{"formula": "K2GaBO4", "sg": "F-43m", "case": "at 2.5 GPa", "xc": "PET-OMAD-S (machine-learned potential)", "remark": "without LO-TO splitting", "highest-frequency Γ mode without LO–TO splitting [cm-1]": 1044}
{"formula": "AlBAs2", "sg": "R3m, #160", "xc": "MACE-MPA-0 (machine-learned potential)", "remark": "without LO-TO splitting", "highest-frequency Γ mode without LO–TO splitting [cm-1]": 412}